According to RPBE//r²SCAN+rVV10, an inhibitor layer of acetylacetone (enol) (bound by Hacac → C5H7O2* + ½ H2) on pristine Mo(110) (A = 1.54 nm² per cell) (remark: r2SCAN+rVV10 missed its lab check on layers' densities and losses; this form may be reached only by further steps) has a saturation coverage (until sites run out or further molecules gain over 2.0 eV less than the first) of 2.6 molecules per nm².